{"formula": "Cd1 S3 Te2 Zn4", "sg": "Imm2", "xc": "GGA-PBEsol", "atomic volume [Å3/atom]": 23.6}